cleavage of the Zn–O bond in the Zn(OH)(H2O)2–OZn(OH)(H2O)2 cluster (a model of In, Ga, Zn or Sn oxide, e.g. IGZO or ITO) by aqueous HF2⁻, 3 further explicit waters, etchant at 1 mol/L, a path on which the metal first binds the new group by LC-ωPBE-D3(BJ)/SMD//B3LYP-D4 (remark: this method missed its lab check; includes the metal's uptake of water; the metal may hold too few waters; forms with a further bridge, which can be much lower, were left out) -> relative Gibbs energy of the pre-reactive complex (25 °C, separated reactants as zero) -29.5 kJ mol⁻¹, activation free energy from the separated reactants to the first transition state (Zn–F bond formation) at 25 °C -11.0 kJ mol⁻¹, ΔG(separated reactants → intermediate) at 25 °C, with the bond still intact and a new ligand other than water on the metal -29.4 kJ mol⁻¹, Gibbs energy of the second transition state relative to the separated reactants (Zn-O forms and Zn-O breaks, 25 °C) 17.2 kJ/mol, G(product complex) − G(separated reactants) at 25 °C -16.5 kJ mol⁻¹
cleavage of the Si–Sn bond by HF in water for the Si(OH)3-SnH3 cluster model of SiGeSn, 3 further explicit waters, etchant at 1 mol/L, associative path by ωB97M-V/C-PCM//B3LYP-D4 (remark: this method missed its lab check) -> relative Gibbs energy of the pre-reactive complex (25 °C, separated reactants as zero) 24.9 kJ mol⁻¹, ΔG at 25 °C from the separated reactants to the first transition state (Si–F bond formation with hydrogen transfer) 61.2 kJ mol⁻¹, Gibbs free energy at 25 °C of adduct intermediate Int1 referenced to the infinitely separated reactants 37.2 kJ mol⁻¹, Gibbs free energy change ΔG on going from the separated reactants to the second TS (Si–Sn scission) at 25 °C 43.2 kJ mol⁻¹, Gibbs free energy change at 25 °C from the separated reactants to the second intermediate, with the bond broken and a new group bonded to the central atom 14.9 kJ mol⁻¹, Gibbs energy ΔG of transition state 3 (hydrogen transfer step) with respect to infinitely separated reactants at 25 °C 14.1 kJ mol⁻¹
the aqueous oxidation of the In-As bond of In(OH)2(H2O)-AsH2 (a cluster model of InAs) by H2O2, 3 further explicit waters, etchant at 1 mol/L, multistep oxidation by LC-ωPBE-D3(BJ)/SMD//B3LYP-D4 (remark: this method missed its lab check; includes the metal's uptake of water; the metal may hold too few waters) -> relative Gibbs energy of the pre-reactive complex (25 °C, separated reactants as zero) -10.7 kJ mol⁻¹, Gibbs energy of the first transition state relative to the separated reactants (As-O forms, O-O breaks and 2 H transfers, 25 °C) 132.9 kJ/mol, Gibbs energy of the first intermediate relative to the separated reactants (with the bond whole and no new group other than water on the metal after the oxidant has split, 25 °C) -261.1 kJ/mol, G_rel of the 2nd TS (2 H transfers, T = 25 °C, zero at isolated reactants) -258.2 kJ mol⁻¹, Gibbs energy of the second intermediate relative to the separated reactants (with the bond whole and no new group other than water on the metal after the oxidant has split, 25 °C) -277.0 kJ/mol, Gibbs free energy of TS3 (In-As bond cleavage) relative to the separated reactants at 25 °C -247.9 kJ mol⁻¹
cleavage of the Si–N bond of the silicon nitride cluster model Si(NHSiH3)(NH2)2-NH2 by H3PO4 in aqueous solution, 3 further explicit waters, etchant at 1 mol/L, associative path by LC-ωPBE-D3(BJ)/SMD//B3LYP-D4 (remark: this method missed its lab check) -> relative Gibbs energy of the pre-reactive complex (25 °C, separated reactants as zero) -18.1 kJ mol⁻¹, activation free energy from the separated reactants to the first transition state (Si–O bond formation) at 25 °C 0.6 kJ mol⁻¹, Gibbs free energy at 25 °C of adduct intermediate Int1 referenced to the infinitely separated reactants -24.5 kJ mol⁻¹, ΔG of the second intermediate vs. separated reactants (adduct, 25 °C) -71.8 kJ mol⁻¹, Gibbs energy ΔG of transition state 3 (hydrogen transfer step) with respect to infinitely separated reactants at 25 °C -58.6 kJ mol⁻¹, Gibbs energy ΔG at 25 °C of the third intermediate (an adduct) referenced to infinitely separated reactants -63.1 kJ mol⁻¹
Si(OH)3-NHSi(OH)3 + H3O⁺ acid hydrolysis reaction in water (Si–N cleavage, silicon nitride cluster model), 3 further explicit waters, etchant at 1 mol/L, associative path by ωB97M-V/SMD//B3LYP-D4 (remark: this method missed its lab check) -> relative Gibbs energy of the pre-reactive complex (25 °C, separated reactants as zero) 19.0 kJ mol⁻¹, activation free energy from the separated reactants to the first transition state (Si–O bond formation) at 25 °C 38.4 kJ mol⁻¹, Gibbs free energy change for forming the intermediate adduct from the separated reactants at 25 °C 25.5 kJ mol⁻¹, G(TS2) − G(separated reactants) for Si–N bond breaking with H transfer at 25 °C 36.0 kJ mol⁻¹, G(product complex) − G(separated reactants) at 25 °C -35.4 kJ mol⁻¹
Hf-O bond breaking by OH⁻(aq) in HfO2 modeled as a Hf(OH)3-OHf(OH)3 cluster, 1 further explicit water, etchant at 1 mol/L, hydrolysis by LC-ωPBE-D3(BJ)/SMD//B3LYP-D4 (remark: this method missed its lab check; includes the metal's uptake of water; the metal may hold too few waters; with so few waters the separated reactants lie too high, so the etchant seems too reactive; forms with a further bridge, which can be much lower, were left out) -> relative Gibbs energy of the pre-reactive complex (25 °C, separated reactants as zero) -100.8 kJ mol⁻¹, ΔG_TS relative to the free reactants for Hf–O bond scission at 25 °C -42.8 kJ mol⁻¹, G(product complex) − G(separated reactants) at 25 °C -45.9 kJ mol⁻¹
Si–H bond-breaking reaction of silicon with HF in aqueous media (cluster model: Si(SiH3)2(OH)–H), 3 further explicit waters, etchant at 1 mol/L, associative path by DLPNO-CCSD(T)/CBS//B3LYP-D4 plus ωB97M-V/SMD solvation (remark: this method missed its lab check) -> relative Gibbs energy of the pre-reactive complex (25 °C, separated reactants as zero) 22.5 kJ mol⁻¹, Gibbs free energy change for forming the intermediate adduct from the separated reactants at 25 °C 76.3 kJ mol⁻¹, Gibbs free energy of TS2 (Si–H bond cleavage with H transfer) relative to the separated reactants at 25 °C 76.1 kJ mol⁻¹, G(product complex) − G(separated reactants) at 25 °C -69.1 kJ mol⁻¹
aqueous cleavage of the Si-O bond of Si(CH2NH2)(OH)2-OSiH3 (a cluster model of a low-k film or a silane's monolayer) by HF2⁻, 3 further explicit waters, etchant at 1 mol/L, associative path by ωB97M-V/SMD//B3LYP-D4 (remark: this method missed its lab check) -> relative Gibbs energy of the pre-reactive complex (25 °C, separated reactants as zero) -36.1 kJ mol⁻¹, activation free energy from the separated reactants to the first transition state (Si–F bond formation) at 25 °C -22.0 kJ mol⁻¹, Gibbs free energy change for forming the intermediate adduct from the separated reactants at 25 °C -42.6 kJ mol⁻¹, Gibbs free energy change ΔG on going from the separated reactants to the second TS (Si–O scission) at 25 °C 6.3 kJ mol⁻¹, G(product complex) − G(separated reactants) at 25 °C -20.6 kJ mol⁻¹
aqueous Si(OSiH3)(NH2)2-NHSiH3 + HF + H3O⁺ reaction (Si–N cleavage, silicon oxynitride cluster model), 3 further explicit waters, etchant at 1 mol/L, its parts already together, associative path by ωB97M-V/SMD//B3LYP-D4 (remark: this method missed its lab check) -> relative Gibbs energy of the pre-reactive complex (25 °C, separated reactants as zero) -20.1 kJ mol⁻¹, ΔG at 25 °C from the separated reactants to the first transition state (Si–F bond formation with hydrogen transfer) -4.2 kJ mol⁻¹, Gibbs free energy at 25 °C of adduct intermediate Int1 referenced to the infinitely separated reactants -43.3 kJ mol⁻¹, ΔG of the second intermediate vs. separated reactants (adduct, 25 °C) -92.5 kJ mol⁻¹, free-energy change at 25 °C on going from the isolated reactants to the third transition state (formation of the Si-O bond) -72.5 kJ mol⁻¹, Gibbs energy ΔG at 25 °C of the third intermediate (an adduct) referenced to infinitely separated reactants -91.4 kJ mol⁻¹
cleavage by aqueous HF2⁻ of the Si–O bond in the PSG cluster model SiF3-OPO(OH)2, 3 further explicit waters, etchant at 1 mol/L, associative path by ωB97M-V/SMD//B3LYP-D4 (remark: this method missed its lab check) -> relative Gibbs energy of the pre-reactive complex (25 °C, separated reactants as zero) -15.4 kJ mol⁻¹, ΔG at 25 °C from the separated reactants to the first transition state (Si–O bond formation with hydrogen transfer) -13.8 kJ mol⁻¹, Gibbs free energy at 25 °C of adduct intermediate Int1 referenced to the infinitely separated reactants -39.8 kJ mol⁻¹, G_rel of the 2nd TS (2 H transfers, T = 25 °C, zero at isolated reactants) -31.9 kJ mol⁻¹, ΔG of the second intermediate vs. separated reactants (adduct, 25 °C) -41.7 kJ mol⁻¹, free energy of TS3 with respect to the isolated reactants at 25 °C for Si–F bond formation with 3 hydrogen transfers -30.6 kJ mol⁻¹
fluorinated SiO2 Si-F scission by H2O with NH3 as the assisting species (Si(OSiH3)3-F cluster, aq.), 3 further explicit waters, etchant at 1 mol/L, associative path by ωB97M-V/C-PCM//B3LYP-D4 (remark: this method missed its lab check) -> relative Gibbs energy of the pre-reactive complex (25 °C, separated reactants as zero) 35.5 kJ mol⁻¹, activation free energy from the separated reactants to the first transition state (Si–O bond formation) at 25 °C 51.7 kJ mol⁻¹, Gibbs free energy at 25 °C of adduct intermediate Int1 referenced to the infinitely separated reactants 42.2 kJ mol⁻¹, ΔG of the second intermediate vs. separated reactants (adduct, 25 °C) 17.0 kJ mol⁻¹, Gibbs free energy of TS3 (Si-F bond cleavage) relative to the separated reactants at 25 °C 31.8 kJ mol⁻¹, G(product complex) − G(separated reactants) at 25 °C 14.0 kJ mol⁻¹
aqueous cleavage of the Si-O bond of Si(CH3)3-OSi(OH)3 (a cluster model of a silylated oxide or low-k film) by HF2⁻ with NH4⁺, 3 further explicit waters, etchant at 1 mol/L, its parts already together, direct path with no adduct by ωB97M-V/C-PCM//B3LYP-D4 (remark: this method missed its lab check) -> relative Gibbs energy of the pre-reactive complex (25 °C, separated reactants as zero) 15.8 kJ mol⁻¹, free-energy barrier from the separated reactants for Si–F bond formation and Si–O bond cleavage with hydrogen transfer at 25 °C 89.7 kJ mol⁻¹, G(product complex) − G(separated reactants) at 25 °C 25.0 kJ mol⁻¹
aqueous-phase hydrolysis of the Si-O linkage by H3O⁺ in the Si(OH)2F-OSiH3 cluster representing SiO2, 4 further explicit waters, etchant at 1 mol/L, associative path by LC-ωPBE-D3(BJ)/SMD//B3LYP-D4 (remark: this method missed its lab check; probably too high, as the hydronium must stay beside the bond) -> relative Gibbs energy of the pre-reactive complex (25 °C, separated reactants as zero) 18.2 kJ mol⁻¹, activation free energy from the separated reactants to the first transition state (Si–O bond formation) at 25 °C 56.3 kJ mol⁻¹, Gibbs free energy at 25 °C of adduct intermediate Int1 referenced to the infinitely separated reactants 45.0 kJ mol⁻¹, ΔG of the second intermediate vs. separated reactants (adduct, 25 °C) 65.7 kJ mol⁻¹, Gibbs energy ΔG of transition state 3 (hydrogen transfer step) with respect to infinitely separated reactants at 25 °C 70.6 kJ mol⁻¹, Gibbs energy ΔG at 25 °C of the third intermediate (an adduct) referenced to infinitely separated reactants 63.1 kJ mol⁻¹
cleavage of the Si–N bond of the silicon nitride cluster model Si(NH2)2F-NHSiH3 by H2SO4 in aqueous solution, 3 further explicit waters, etchant at 1 mol/L, its parts already together, associative path by r²SCAN-D4/SMD//B3LYP-D4 (remark: this method missed its lab check) -> relative Gibbs energy of the pre-reactive complex (25 °C, separated reactants as zero) -15.8 kJ mol⁻¹, activation free energy from the separated reactants to the first transition state (Si–O bond formation) at 25 °C -4.1 kJ mol⁻¹, Gibbs free energy at 25 °C of adduct intermediate Int1 referenced to the infinitely separated reactants -33.8 kJ mol⁻¹, ΔG of the second intermediate vs. separated reactants (adduct, 25 °C) -49.9 kJ mol⁻¹, Gibbs energy ΔG at 25 °C of the third intermediate (an adduct) referenced to infinitely separated reactants -88.0 kJ mol⁻¹, ΔG‡ of TS4 measured from the separated reactants (Si–O bond-forming step, 25 °C) -57.8 kJ mol⁻¹
aqueous oxidation of the Si-Si bond of SiH3-SiH3 (a cluster model of silicon) by peracetic acid, 3 further explicit waters, etchant at 1 mol/L, one-step oxidation by LC-ωPBE-D3(BJ)/SMD//B3LYP-D4 (remark: this method missed its lab check) -> relative Gibbs energy of the pre-reactive complex (25 °C, separated reactants as zero) 22.0 kJ mol⁻¹, Gibbs energy of the transition state relative to the separated reactants (2 Si-O bonds form, Si-Si breaks, O-O breaks and H transfer, 25 °C) 135.6 kJ/mol, G(product complex) − G(separated reactants) at 25 °C -473.7 kJ mol⁻¹
Si-N bond breaking by OH⁻ (aqueous, SiO_xN_y cluster model Si(OSiH3)3-NHSiH3), 3 further explicit waters, etchant at 1 mol/L, associative path by ωB97M-V/SMD//B3LYP-D4 (remark: this method missed its lab check) -> relative Gibbs energy of the pre-reactive complex (25 °C, separated reactants as zero) 33.2 kJ mol⁻¹, activation free energy from the separated reactants to the first transition state (Si–O bond formation) at 25 °C 39.9 kJ mol⁻¹, Gibbs free energy at 25 °C of adduct intermediate Int1 referenced to the infinitely separated reactants -2.8 kJ mol⁻¹, Gibbs free energy of the second transition state (H transfer) relative to the separated reactants at 25 °C 37.1 kJ mol⁻¹, ΔG of the second intermediate vs. separated reactants (adduct, 25 °C) 25.5 kJ mol⁻¹, G(product complex) − G(separated reactants) at 25 °C -37.0 kJ mol⁻¹